Relaxed structures from a DFT study of randomly placed Pd atoms on Ti sites in TiSi2 (Fddd); 11.9 per 100 lattice sites, or 36% of the Ti sites

They can include metastable forms, forms that only their symmetry keeps from distorting, and reference structures, such as a clean host or a free molecule. Many lattices were held, and may come from another functional. Learned potentials proposed many of the starting structures, and made any amorphous part.

A periodic cell (25 Pd, 140 Si and 45 Ti atoms), relaxed in PBEsol with the lattice free:
210
Lattice="-4.6099 -12.2699 4.3024 4.7013 4.121 13.0956 -11.6666 8.245 4.3326" pbc="T T T"
Si -1.15 -0.746 2.137
Ti -3.484 -2.067 2.232
Si -3.471 0.723 2.213
Si -1.147 -3.294 2.274
Pd -4.744 -8.186 4.198
Pd -7.22 -4.064 4.214
Si -4.603 -10.993 4.263
Si -2.249 -6.794 4.317
Si -4.614 -5.364 4.319
Si -6.991 -1.164 4.319
Pd -0.311 -0.043 4.312
Si -2.392 1.396 4.316
Ti -6.973 4.105 4.308
Ti -2.333 -4.058 4.356
Si -4.665 -2.775 4.412
Si -2.435 -1.395 4.403
Ti -4.693 0.039 4.383
Si -7.009 1.403 4.38
Si -9.171 2.715 4.432
Si -4.83 2.688 4.414
Si -9.257 5.402 4.362
Si -8.101 -8.817 6.264
Ti -8.115 -6.119 6.345
Ti -5.773 -10.169 6.411
Si -10.459 -7.347 6.385
Si -3.445 -8.947 6.482
Si -5.856 -7.577 6.486
Pd -3.107 -6.008 6.512
Si -5.695 -5.112 6.501
Si -10.476 -4.79 6.492
Si -1 -4.662 6.479
Si -8.163 -3.391 6.465
Si -3.397 -3.328 6.543
Ti -10.479 -2.019 6.456
Ti -1.092 -1.991 6.512
Pd -5.832 -1.915 6.532
Si -12.81 -0.687 6.488
Si -8.18 -0.698 6.515
Si -3.392 -0.569 6.515
Si -10.513 0.786 6.492
Si -1.063 0.802 6.547
Ti -12.774 2.137 6.469
Si -0.998 3.348 6.541
Si -10.441 3.507 6.518
Si -8.083 5.112 6.473
Ti -10.387 6.327 6.509
Si -5.726 0.853 6.597
Ti -3.355 2.133 6.573
Si -5.651 3.522 6.607
Si -3.302 4.723 6.552
Pd -8.079 2.077 6.716
Pd 1.36 1.885 6.789
Si -9.294 -6.885 8.444
Pd -13.968 -4.116 8.418
Pd -7.287 -8.293 8.5
Si -4.6 -6.666 8.523
Si -4.713 -9.169 8.566
Si -11.618 -5.348 8.621
Si -7.016 -5.228 8.567
Ti -4.662 -4.056 8.624
Si -11.612 -2.69 8.63
Si 0.074 -1.275 8.619
Si -9.324 -1.231 8.633
Si -13.985 -1.125 8.605
Ti -11.641 0.153 8.627
Ti -2.339 -8.129 8.718
Si -2.292 -5.356 8.742
Ti -9.338 -3.983 8.661
Si -6.962 -2.732 8.688
Si -2.292 -2.719 8.661
Si -4.631 -1.255 8.702
Ti -2.259 0.018 8.68
Ti -6.964 0.066 8.684
Si -4.598 1.289 8.718
Si -9.292 1.379 8.737
Si -11.589 2.874 8.667
Si -6.876 2.985 8.738
Ti -9.194 4.258 8.674
Si -11.587 5.462 8.687
Si -6.912 5.629 8.675
Si 0.068 1.17 8.84
Si -2.165 2.702 8.794
Si -9.228 6.98 8.776
Si 2.42 2.697 8.856
Pd -4.352 3.98 8.957
Pd 0.056 4.078 8.974
Pd -10.165 -6.24 10.556
Pd -5.827 -5.806 10.741
Pd -12.642 -1.715 10.667
Si -3.453 -4.76 10.828
Si -8.168 -4.708 10.806
Si -1.178 -3.388 10.814
Si -5.809 -3.194 10.842
Pd 1.01 -2.055 10.796
Ti -8.182 -2.01 10.818
Ti -3.447 -2.001 10.829
Si -10.364 -0.588 10.793
Si -8.107 0.83 10.846
Si -10.424 4.901 10.843
Si -10.467 7.583 10.787
Si -3.605 -7.391 10.908
Ti -1.154 -6.162 10.869
Si -12.827 -4.498 10.858
Si -10.544 -3.289 10.861
Si -5.809 -0.656 10.85
Si -1.176 -0.657 10.867
Si -3.436 0.758 10.871
Si -12.688 0.861 10.867
Ti -5.793 2.074 10.903
Ti -10.431 2.166 10.877
Si -8.089 3.333 10.898
Si -5.745 4.818 10.888
Ti -3.48 6.192 10.862
Si -5.777 7.475 10.913
Si -15.137 -3.339 10.964
Si 1.227 0.776 10.95
Ti -1.097 2.041 10.977
Si -3.375 3.317 11.029
Si 1.21 3.304 11.031
Si -1.171 4.911 10.977
Pd -8.039 6.076 10.972
Si -8.093 8.984 11.062
Si -6.854 -6.736 12.982
Si -0.015 -5.501 13.025
Si -9.341 -5.432 12.971
Si -4.629 -5.261 13.04
Ti -7.017 -4.06 13.004
Ti -2.288 -4.086 12.991
Si -9.308 -2.757 13.023
Si -4.636 -2.755 12.989
Si 0 -2.837 13.005
Si -14.064 -2.471 12.994
Si -2.349 -1.358 13.015
Si -6.917 -1.342 12.969
Ti -4.634 0.028 13.022
Pd -9.298 0.088 12.977
Si -11.663 1.461 13.021
Si -9.262 3.017 13.035
Ti -11.607 4.181 13.005
Si -4.621 5.4 13.015
Si -2.368 6.814 13.044
Si -2.294 -6.865 13.057
Si -11.746 -1.218 13.071
Pd 0.068 -0.018 13.09
Si -6.921 1.442 13.058
Si -2.378 1.381 13.073
Si -4.635 2.828 13.105
Ti -6.947 4.146 13.136
Ti -2.281 4.11 13.141
Ti 2.358 4.13 13.133
Si 0.041 5.329 13.069
Si -9.25 5.516 13.118
Si -6.948 6.834 13.144
Ti -4.628 8.186 13.064
Si -6.96 9.471 13.136
Pd -11.719 -3.827 13.222
Si 2.344 1.449 13.159
Si 0.028 2.879 13.162
Ti -9.259 8.162 13.167
Si -5.806 -4.825 15.135
Si -1.101 -4.794 15.123
Si -3.418 -3.291 15.126
Si -3.451 -0.707 15.119
Si -10.481 3.274 15.136
Si -1.101 -7.443 15.236
Ti -3.438 -6.071 15.21
Si -8.138 -3.298 15.164
Si 1.248 -3.346 15.208
Ti -10.467 -1.99 15.203
Ti -5.81 -1.961 15.158
Ti -1.071 -2.031 15.156
Si -12.777 -0.632 15.235
Si -8.14 -0.619 15.152
Si -5.813 0.746 15.165
Si -10.435 0.752 15.235
Ti -8.118 2.107 15.249
Si -3.428 4.713 15.243
Pd -5.558 6.219 15.209
Pd -1.127 6.185 15.183
Si -3.424 7.589 15.236
Si 1.241 -0.732 15.274
Si -1.121 0.695 15.278
Ti -3.445 2.042 15.26
Si -1.112 3.211 15.295
Si -5.775 3.271 15.254
Si -5.789 8.995 15.281
Ti -8.135 10.268 15.321
Si -8.027 4.834 15.351
Si -8.098 7.555 15.38
Pd -4.614 -4.019 17.222
Si -2.24 -5.524 17.312
Si -7.008 -2.773 17.293
Si -2.182 -2.597 17.321
Si -4.669 -1.342 17.32
Si -9.234 6.716 17.34
Si -9.349 -1.346 17.378
Ti -11.625 0.033 17.402
Pd -6.911 0.031 17.397
Si -9.356 1.302 17.37
Si -4.635 1.503 17.397
Si -6.941 2.942 17.387
Pd -9.433 4.017 17.354
Ti -4.608 4.188 17.403
Si -6.829 5.575 17.43
Si -6.995 11.095 17.453
Pd -7.005 8.514 17.576
Ti -8.074 -2.048 19.504
Si -10.443 -0.733 19.49
Si -8.087 0.833 19.506
Ti -10.417 2.107 19.55

A periodic cell (25 Pd, 140 Si and 45 Ti atoms), relaxed in PBEsol with the lattice free:
210
Lattice="-11.6964 -4.1889 0.041 2.257 -12.4129 8.6949 -2.3218 8.2003 12.9507" pbc="T T T"
Si -1.142 -3.203 2.118
Ti -10.486 -6.266 2.212
Si -8.176 -4.913 2.2
Si -10.485 -3.448 2.205
Si -5.775 -3.325 2.236
Ti -8.126 -2.169 2.207
Ti -3.478 -1.998 2.178
Si -1.126 -0.723 2.18
Si -5.813 -0.831 2.262
Si -4.544 -5.429 3.942
Ti -9.425 -8.399 4.318
Si -7.008 -7.01 4.295
Si -9.283 -5.486 4.322
Si -0.188 -5.448 4.34
Si -11.642 -1.437 4.332
Si -2.267 -1.179 4.342
Ti -4.642 -0.009 4.343
Si -2.285 1.357 4.301
Si -2.646 -6.876 4.393
Ti -6.865 -4.291 4.393
Ti -11.61 -4.19 4.387
Pd -2.17 -3.75 4.352
Si -9.277 -2.914 4.354
Si -4.626 -2.801 4.38
Si 0.093 -2.684 4.357
Si -6.96 -1.396 4.39
Pd -4.93 -8.726 4.602
Pd -8.371 -6.492 6.39
Si -1.11 0.755 6.43
Si -1.125 3.286 6.42
Si -8.42 -11.768 6.525
Ti -1.324 -10.357 6.522
Si -8.367 -9.114 6.521
Si 0.96 -8.951 6.529
Si -10.654 -7.673 6.49
Si -5.874 -7.391 6.487
Ti 0.986 -6.189 6.475
Si -10.499 -4.913 6.536
Si -1.311 -4.805 6.536
Si -8.102 -3.392 6.496
Ti -10.453 -2.125 6.504
Si -8.107 -0.9 6.521
Si -3.456 -0.805 6.454
Si -5.743 0.617 6.487
Si -10.449 0.692 6.455
Ti -3.456 2.112 6.455
Si -3.6 -9.241 6.57
Si -1.332 -7.54 6.566
Si -3.417 -3.328 6.572
Ti -5.746 -2.146 6.566
Ti -1.101 -1.993 6.58
Pd -6.134 -10.461 6.69
Si -5.692 -4.81 6.832
Pd -3.555 -6.27 6.903
Pd -11.504 -0.049 8.492
Pd -2.375 0.118 8.514
Si -4.697 1.383 8.536
Ti -7.126 -8.315 8.639
Si -7.156 -5.715 8.624
Pd -9.432 -3.986 8.614
Si -11.698 -2.741 8.648
Si -9.241 -1.253 8.644
Si -7 2.705 8.609
Si -2.323 2.968 8.627
Ti -4.675 4.101 8.563
Si -9.402 -15.31 8.747
Si -7.163 -13.892 8.668
Si -2.343 -13.691 8.727
Ti -9.44 -12.497 8.709
Ti -0.064 -12.373 8.694
Si -7.199 -11.238 8.715
Si -2.366 -11.054 8.734
Si -9.438 -9.668 8.677
Si -4.802 -9.636 8.693
Si -0.085 -9.632 8.669
Ti -2.485 -8.353 8.709
Si -9.384 -7.099 8.74
Si -0.105 -6.947 8.675
Ti -0.028 -4.146 8.682
Si -6.951 -2.733 8.693
Si -2.164 -2.714 8.727
Si -4.651 -1.195 8.692
Ti -6.946 -0.027 8.68
Si -9.131 1.357 8.728
Si -4.815 -7.201 8.755
Si -11.434 -5.646 8.789
Si -2.362 -5.372 8.772
Pd -4.611 -12.461 8.879
Pd -4.456 -3.685 8.907
Si -8.117 -4.839 10.745
Si -0.989 -0.654 10.657
Pd -5.685 2.02 10.685
Si -3.479 3.34 10.736
Si -5.819 4.95 10.724
Ti -8.267 -10.494 10.841
Ti 1.122 -10.352 10.817
Si -5.94 -9.267 10.814
Si -1.239 -9.042 10.837
Si 1.076 -7.598 10.798
Ti -1.264 -6.265 10.848
Si -10.524 -3.304 10.844
Ti -8.196 -2.134 10.846
Pd -3.239 -1.902 10.844
Si -10.563 -0.774 10.811
Si -12.769 0.571 10.802
Si -3.408 0.727 10.794
Ti -10.467 1.956 10.822
Ti -1.173 2.06 10.767
Si -8.169 3.324 10.824
Si -8.215 -13.247 10.864
Si -5.934 -11.772 10.876
Si -1.224 -11.699 10.867
Ti -3.608 -10.392 10.855
Si -10.596 -9.27 10.853
Si -3.525 -7.699 10.905
Pd -5.803 -6.468 10.906
Si -3.635 -5.023 10.858
Si -1.208 -3.607 10.881
Si -5.972 -3.526 10.898
Si -5.867 -0.904 10.864
Si -8.181 0.637 10.933
Si -8.283 -7.82 10.951
Pd -3.488 6.298 10.961
Pd -10.559 -6.672 11.128
Si -4.723 -2.805 12.92
Ti -4.709 -0.039 12.943
Si -2.368 1.253 12.933
Ti -2.376 4.058 12.927
Pd -7.052 4.269 12.863
Si -9.43 -11.306 12.992
Si -4.739 -11.218 12.984
Si -7.05 -9.727 12.956
Si -2.413 -9.699 12.991
Ti -4.808 -8.366 13.02
Ti -0.056 -8.328 12.995
Si -7.133 -7.131 13.004
Si -2.447 -6.97 12.992
Si -4.821 -5.553 13.034
Si -0.145 -5.597 13.007
Si -9.372 -5.499 12.964
Ti -11.729 -4.246 12.981
Ti -2.45 -4.246 12.978
Si -9.44 -2.939 13.018
Si -0.198 -2.879 13.044
Si -7.003 -1.29 12.977
Si -2.345 -1.289 13.041
Pd -9.538 -0.274 13.013
Si -11.765 1.25 12.958
Si -6.887 1.371 12.953
Si -9.359 2.739 12.974
Ti -11.641 3.977 12.983
Si -9.372 5.368 12.965
Si -4.632 5.39 12.959
Si -2.277 6.943 13.008
Ti -7.067 -12.518 13.056
Si -11.84 -1.549 13.054
Si -4.633 2.64 13.053
Pd -9.56 -8.636 13.179
Pd -7.131 -4.153 13.219
Pd -8.363 1.696 14.983
Si -5.667 3.627 15.022
Pd -5.916 -10.395 15.083
Si -3.531 -9.012 15.095
Si -1.273 -7.607 15.104
Ti -3.602 -6.273 15.135
Si -3.632 -3.439 15.079
Si -10.619 0.505 15.138
Pd -3.351 1.811 15.146
Pd -10.626 -10.467 15.213
Si -8.237 -9.036 15.198
Si -10.612 -7.528 15.231
Si -5.938 -7.444 15.162
Ti -8.273 -6.303 15.16
Si -10.573 -5.018 15.163
Si -1.331 -4.851 15.153
Ti -10.597 -2.234 15.192
Ti -1.267 -2.178 15.166
Ti -5.974 -2.134 15.183
Si -8.263 -0.936 15.18
Si -3.61 -0.924 15.154
Si -12.934 -0.838 15.162
Si -6.03 0.517 15.228
Si -1.174 0.51 15.156
Si -5.931 -4.917 15.267
Si -8.305 -3.46 15.266
Pd -4.497 -4.287 17.233
Si -4.777 -7.171 17.304
Si -2.294 -5.644 17.271
Si -11.804 -5.546 17.297
Ti -0.067 -4.24 17.307
Si -11.821 -2.933 17.334
Si -2.367 -2.852 17.331
Si -9.51 -1.536 17.346
Si -4.782 -1.294 17.297
Ti -2.51 -0.049 17.341
Si -9.421 -9.594 17.387
Ti -7.11 -8.364 17.368
Si -9.45 -7.041 17.364
Si -0.086 -6.868 17.391
Si -7.248 -5.664 17.417
Ti -9.453 -4.263 17.384
Si -7.14 -3.048 17.39
Pd -10.836 -6.36 19.425
Si -5.88 -3.654 19.397
Si -10.539 -9.165 19.514
Si -8.182 -7.718 19.548
Ti -5.928 -6.282 19.499
Si -3.691 -4.895 19.537
Si -1.315 -3.476 19.459
Si -8.232 -4.958 19.594

A periodic cell (25 Pd, 140 Si and 45 Ti atoms), relaxed in PBEsol with the lattice free:
210
Lattice="-11.6865 -0.0129 -4.282 -2.42 -12.2802 8.7523 -2.4097 8.1429 13.0692" pbc="T T T"
Pd -10.792 -2.101 -1.954
Si -8.097 -0.684 -1.974
Si -10.495 0.797 -2.009
Si -11.739 -5.409 -0.007
Si -7.106 -2.914 0.039
Si -4.635 -1.358 0.04
Ti -2.278 0.001 -0.002
Ti -9.372 -4.181 0.071
Si -9.451 -1.426 0.06
Ti -11.711 0.005 0.118
Si -11.742 -2.89 0.166
Si -9.449 1.373 0.171
Pd -7.003 -0.263 0.251
Pd -10.584 -6.254 2.081
Si -12.921 -4.814 2.245
Si -10.56 -3.367 2.244
Ti -8.234 -2.199 2.236
Ti -12.897 -2.068 2.249
Ti -3.549 -2.025 2.233
Si -1.229 -0.665 2.238
Si -12.894 0.605 2.249
Si -8.303 0.567 2.158
Si -3.511 0.723 2.163
Pd -5.835 2.002 2.172
Si -12.855 -7.407 2.306
Si -8.24 -4.925 2.255
Si -5.867 -3.442 2.262
Si -10.551 -0.906 2.254
Si -5.861 -0.939 2.265
Pd -10.786 2.172 2.363
Si -7.08 -1.328 4.349
Ti -4.717 -0.033 4.333
Si -7.075 1.305 4.316
Si -2.369 1.29 4.312
Si -4.689 -5.473 4.415
Ti -7.068 -4.14 4.374
Ti -2.356 -4.127 4.378
Pd -11.916 -3.974 4.356
Si -9.396 -2.776 4.392
Si -4.71 -2.803 4.381
Si -2.358 -1.326 4.377
Si -11.733 -1.189 4.381
Ti -9.403 0.021 4.375
Si -4.713 2.733 4.367
Si -9.424 2.786 4.435
Ti -11.816 4.148 4.444
Si -7.028 -6.925 4.487
Si -11.6 -6.823 4.507
Si -11.782 1.329 4.469
Si -11.658 -9.317 4.594
Ti -9.327 -8.251 4.619
Si -9.216 -5.587 4.715
Pd -5.508 -10.292 6.433
Si -5.937 0.731 6.435
Si -5.815 -4.792 6.528
Si -10.679 -4.724 6.479
Si -3.533 -3.383 6.544
Si -8.214 -3.257 6.474
Ti -5.904 -2.053 6.511
Si -8.236 -0.756 6.47
Si -3.56 -0.817 6.509
Si -12.893 -0.722 6.518
Ti -8.228 2.038 6.523
Pd -3.419 2.037 6.469
Si -1.267 3.504 6.541
Si -3.432 -8.894 6.617
Si -5.733 -7.491 6.606
Ti -3.49 -6.171 6.593
Si -12.879 -3.32 6.624
Ti -10.546 -2.036 6.557
Si -10.574 0.746 6.58
Ti -12.928 2.062 6.636
Si -5.973 3.315 6.557
Si -10.577 3.394 6.588
Si -8.287 4.713 6.639
Si -12.932 4.8 6.64
Si -8.326 -11.695 6.727
Ti -10.571 -10.256 6.719
Si -12.917 -8.937 6.689
Si -10.601 -7.522 6.711
Ti -12.882 -6.131 6.666
Si -8.258 -9.114 6.824
Pd -8.084 -6.533 6.859
Pd -9.258 -4.207 8.512
Pd -7.019 0.042 8.547
Si -6.968 -10.878 8.634
Si -6.976 -2.826 8.64
Si -13.95 -1.39 8.619
Si -4.715 -1.279 8.642
Si -4.613 -9.592 8.735
Pd -6.84 -8.28 8.73
Si -6.972 -5.381 8.714
Ti -4.731 -4.102 8.704
Si -2.449 -2.676 8.687
Si -9.401 -1.243 8.687
Ti -2.409 0.046 8.671
Si -9.487 1.365 8.669
Si -4.665 1.429 8.688
Si -7.038 2.778 8.672
Ti -4.767 4.107 8.676
Si -2.469 5.365 8.662
Si -7.024 5.491 8.69
Si -2.381 -11.014 8.839
Si -14.132 -9.496 8.821
Ti -2.32 -8.145 8.783
Si -14.112 -6.85 8.822
Si -4.622 -6.837 8.783
Si -2.402 -5.424 8.761
Si -11.762 -5.342 8.824
Ti -14.1 -4.079 8.756
Si -11.706 -2.781 8.827
Ti -11.705 -0.039 8.762
Si -14.043 1.322 8.782
Si -11.822 2.75 8.806
Si -2.428 2.826 8.778
Ti -14.126 4.083 8.799
Si -11.882 5.472 8.819
Si -14.131 6.755 8.794
Si -9.302 6.82 8.768
Si -9.607 -9.594 8.945
Ti -11.782 -8.134 8.873
Si -9.578 -6.774 8.927
Pd -9.604 4.067 8.9
Pd -8.25 -2.322 10.662
Si -8.229 0.772 10.747
Si -8.269 -7.49 10.848
Si -8.289 -4.901 10.847
Si -5.911 -3.452 10.835
Ti -3.609 -2.027 10.812
Si -3.582 0.735 10.814
Si -6.104 4.645 10.835
Ti -3.592 -10.232 10.938
Si -5.86 -8.916 10.922
Si -3.567 -7.479 10.934
Ti -5.976 -6.168 10.877
Si -3.57 -4.79 10.889
Pd -13.418 -2.067 10.919
Si -5.923 -0.67 10.86
Si -12.973 0.64 10.9
Ti -10.591 1.952 10.946
Ti -6.012 1.974 10.94
Si -3.637 3.251 10.935
Pd -3.839 5.885 10.941
Si -10.678 -8.814 11.016
Si -13.098 -7.423 11.015
Si -13.055 -4.736 11.016
Si -10.288 -0.626 10.984
Si -12.958 3.178 10.963
Si -8.3 3.325 10.979
Si -10.699 4.872 11.001
Ti -8.29 6.041 10.995
Si -5.989 7.318 10.996
Si -10.827 -2.948 11.075
Pd -10.899 -6.119 11.151
Si -4.852 -2.724 12.933
Si -7.305 -1.452 12.925
Si -7.132 -6.985 12.978
Si -9.495 -5.39 13.045
Si -4.802 -5.383 13.027
Ti -7.154 -4.024 13.041
Pd -4.532 -0.029 12.984
Si -11.872 1.197 13.031
Ti -9.48 -8.216 13.098
Ti -4.784 -8.173 13.087
Si -14.151 -5.373 13.141
Ti -14.14 -0.146 13.142
Si -7.176 0.997 13.112
Si -4.752 2.785 13.067
Ti -11.798 -4.054 13.204
Si -11.885 -1.424 13.234
Si -9.522 2.639 13.191
Pd -7.008 4.078 13.188
Si -4.669 5.438 13.218
Si -11.862 -6.938 13.271
Si -9.467 -2.887 13.267
Si -14.187 -2.727 13.311
Pd -9.649 -0.033 13.417
Pd -8.235 -6.151 15.012
Si -3.784 -3.372 15.045
Si -5.971 -7.456 15.249
Ti -3.688 -6.105 15.236
Si -6.011 -4.937 15.159
Ti -3.646 1.963 15.218
Si -8.348 -3.395 15.341
Pd -6.141 -1.983 15.31
Si -3.78 -0.666 15.261
Si -5.981 0.726 15.32
Ti -8.294 1.896 15.342
Si -5.96 3.249 15.321
Si -3.672 4.669 15.292
Ti -13.052 -6.111 15.362
Si -10.672 -4.86 15.377
Si -12.946 -3.44 15.445
Ti -10.653 -2.128 15.436
Si -12.89 -0.79 15.419
Si -15.166 -4.729 15.468
Si -8.414 -0.772 15.495
Si -10.647 0.654 15.504
Pd -15.248 -1.983 15.661
Pd -4.752 -4.061 17.122
Si -7.256 -5.583 17.444
Si -7.019 -3.008 17.46
Si -4.734 -1.429 17.488
Ti -7.053 -0.094 17.536
Si -4.733 1.221 17.482
Ti -9.435 -4.14 17.567
Si -11.725 -2.789 17.631
Si -9.449 -1.395 17.647
Pd -14.056 -4.152 17.756
Si -5.668 -3.786 19.632
